DFT results

Hf3CoRh2 in #123 | r2SCAN | electronic density of states N(EF) with SO coupling 0.61 per eV per atom | E_coh with spin-orbit coupling 6.27 eV per atom
Ta4MoSe9S in #160 | r2SCAN+rVV10 | electronic density of states N(EF) with SO coupling 0.45 per eV per atom